Compound & Space group & Method & Theoretical E$_{gap}$ [eV] \\
\hline
Al$_2$SrLiN$_3$ & P6$_3$/mmc, no. 194 & r²SCAN & 0.46 \\